Calculated properties

- Y3CuAu3 in Imm2, #44: r2SCAN interband ε2 (3 eV) 5.7, interband ε2 (5 eV) 5.7